According to PBEsol, NaBiZr₂O₆ (sodium bismuth zirconium oxide) [P4mm] (remark: doubtful) has a direction-averaged hole mass mh (harmonic mean) of 1.820 mₑ.
According to r2SCAN, SrBi₂Ta₂O₉ (strontium bismuth tantalum oxide) [I4/mmm] (under biaxial strain of -3% in the (001) plane) has a direction-averaged hole mass mh (harmonic mean) of 1.740 mₑ and an average in-plane stress (tensile positive) of -11.66 GPa.
According to rev-vdW-DF2, SiBr₄ [P2₁/c] (under biaxial strain of +1% in the (100) plane) has a direction-averaged hole mass mh (harmonic mean) of 2.304 mₑ, a strain-induced change in total energy of -0.006 meV atom⁻¹ and an average in-plane stress (tensile positive) of 0.161 GPa.
At the PBEsol level, GeSi₂ [P3̄m1] (-1.2% axial strain in the [11̄00] direction) shows a direction-averaged hole mass mh (harmonic mean) of 0.172 mₑ, a strain-induced change in total energy of 1.461 meV atom⁻¹ and a uniaxial stress (tension positive) of -1.821 GPa.
At the PBEsol level, ScCu₂InO₄ (scandium copper indium oxide) [C2/m] (remark: doubtful) shows a direction-averaged hole mass mh (harmonic mean) of 3.767 mₑ.
At the LDA level, LuGe₂TaO₆ [Fm3̄m] (remark: doubtful) shows a direction-averaged hole mass mh (harmonic mean) of 1.624 mₑ.
According to PBE+D3(BJ), SrSnS₃ (strontium tin sulfide) [Pnma] (uniaxially strained by +4.5% along [100], zero transverse strain) has a direction-averaged hole mass mh (harmonic mean) of 0.845 mₑ, a strain-induced change in total energy of 10.25 meV atom⁻¹ and a uniaxial stress (tension positive) of 2.916 GPa.
At the RPBE level, MgZn2O3 [Cmc21] (+1.5% shear strain between [010] and [100]) shows a direction-averaged hole mass mh (harmonic mean) of 0.834 mₑ, a strain-induced change in total energy of 0.453 meV atom⁻¹ and a shearing stress of 0.545 GPa.
At the PBE level, ordered Ga₀.₅Al₀.₅N [P3m1] shows a direction-averaged hole mass mh (harmonic mean) of 0.681 mₑ.
According to AM05, Ge3Si3N8 [R3] (remark: doubtful) has a direction-averaged hole mass mh (harmonic mean) of 1.436 mₑ.
At the PBE level, CsPbClI₂ [Pmmm] (under an applied pressure of 2 GPa) shows a direction-averaged hole mass mh (harmonic mean) of 0.462 mₑ.
At the r2SCAN level, ordered Ga₀.₇₅Al₀.₂₅N [Amm2] (+2% axial strain in the [010] direction) shows a direction-averaged hole mass mh (harmonic mean) of 0.467 mₑ, a strain-induced change in total energy of 4.016 meV atom⁻¹ and a uniaxial stress (tension positive) of 5.758 GPa.
At the PBEsol level, HfSn₂SiO₈ [Cmm2] shows a direction-averaged hole mass mh (harmonic mean) of 1.659 mₑ, a GH of 110.9 GPa, a Young's modulus (Voigt–Reuss–Hill average) of 285.1 GPa, a Poisson's ratio from the Hill-averaged bulk and shear moduli of 0.285 and a longitudinal wave velocity of the polycrystalline aggregate of 7.189 km/s.
At the r2SCAN+D3(BJ) level, orthorhombic Ba₂SiO₄ [Pnma] (remark: doubtful) shows a direction-averaged hole mass mh (harmonic mean) of 3.344 mₑ.
At the PBE+D3 level, InAlN2 [Cm] shows a direction-averaged hole mass mh (harmonic mean) of 1.339 mₑ.
According to LDA, AlB3N4 [Imm2] (at 6 GPa) (remark: doubtful) has a direction-averaged hole mass mh (harmonic mean) of 1.105 mₑ.
According to PBEsol, ordered In₀.₂Ga₀.₈P [R3m] (under an applied pressure of 1 GPa) has a direction-averaged hole mass mh (harmonic mean) of 0.256 mₑ.
According to TPSS, Sn2Si3C5 [R3m] has a direction-averaged hole mass mh (harmonic mean) of 0.514 mₑ.
At the PBEsol level, ZnSiO₃ [Ibam] (-1% axial strain in the [010] direction) shows a direction-averaged hole mass mh (harmonic mean) of 1.560 mₑ, a strain-induced change in total energy of 0.182 meV atom⁻¹ and a uniaxial stress (tension positive) of -0.337 GPa.
According to vdW-DF-cx, CaAl2SnO6 [R32] (at 10 GPa) (remark: doubtful) has a direction-averaged hole mass mh (harmonic mean) of 1.903 mₑ.
According to LDA, ScSbSeTe₂ [P2₁/m] has a direction-averaged hole mass mh (harmonic mean) of 0.362 mₑ.
At the PBEsol level, W₂MoO₉ (tungsten molybdenum oxide) [Cmmm] (+2% axial strain in the [010] direction) (remark: doubtful: the gap is so narrow that the bands may be inverted) shows a direction-averaged hole mass mh (harmonic mean) of 1.868 mₑ.
At the LDA+U level, ZnCr₂O₄ (zinc chromium oxide) [I4₁/amd] shows a direction-averaged hole mass mh (harmonic mean) of 2.048 mₑ and a largest atomic spin magnetic moment of 2.867 μB.
At the r2SCAN level, BeZn₃S₄ (beryllium zinc sulfide) [R3m] shows a direction-averaged hole mass mh (harmonic mean) of 0.457 mₑ.